r²SCAN on HSE06 geometries predicts that Si_i in 3C-SiC (3C polytype, charge +3, spin 1/2, about C3v symmetry, nucleus: Si with 4 C at 1.81 to 2.01 Å and 1 Si at 2.40 Å, 2.4 Å from the atom with the most spin, mean of 3 alike) (remark: the cell is far too small for this state; the isotropic part lacks core polarization) has an isotropic ²⁹Si hyperfine coupling a of -9.27 MHz and an axial ²⁹Si hyperfine coupling b (A∥ = a + 2b) of -2.95 MHz. HSE06 hybrid DFT predicts that a Fe_i-Au_Si pair in c-Si (charge -1, spin 2, about Cs symmetry, nucleus: Si with 4 Si at 2.33 to 2.36 Å, 4.74 Å from the atom with the most spin, mean of 2 alike) (remark: the ground state is unsure; the isotropic part lacks core polarization) has an isotropic ²⁹Si hyperfine coupling a of -10.2 MHz and an axial ²⁹Si hyperfine coupling b (A∥ = a + 2b) of -1.58 MHz.